Simulation summary

At the r2SCAN+rVV10 level, initially bare Si-Co-Si-trilayer-terminated CoSi2(111) after adsorption of 12.8 O per nm² (1.10 nm² supercell) (remark: a rebuilt layer, which a real surface needn't reach; from a provisional projection) shows a ⟨ICOHP⟩ of O–Si bonds, added O bound to 2 Si of -8.52 eV and an average O–Si ICOBI of added O atoms coordinated to 2 Si of 0.76.